| compound | case | functional | remark | κ_L at 300 K with 1 × 10¹⁷ defects/cm³ [W/(m K)] | lattice thermal conductivity κ_L (300 K, 1e18 defects/cm³) [W/(m K)] | lattice thermal conductivity at 300 K for a defect concentration of 1 × 10¹⁹ cm⁻³ [W/(m K)] | phononic thermal conductivity at 300 K with 1 × 10²⁰ defects per cubic centimeter [W/(m K)] | phonon thermal conductivity at 300 K and a defect density of 1 × 10²¹ cm⁻³ [W/(m K)] |
|---|---|---|---|---|---|---|---|---|
| 4H-SiC | F_i, 4H polytype, +1 charge state, free-carrier scattering neglected, directionally averaged | PBEsol (partly with r2SCAN force constants) + T-matrix and Boltzmann transport | the same calculation in r2SCAN missed its lab check on dopants that give free carriers; the defect's scattering is probably a little low; rough, as an atom is too loosely held to be harmonic | 424 | 413 | 364 | 233 | 96.4 |